Simulation summary

## GeCO4 (space group #125)
DFT-PBEsol results
remark: doubtful
DOS within ~0.4 eV of EF: 0.387 states/eV per atom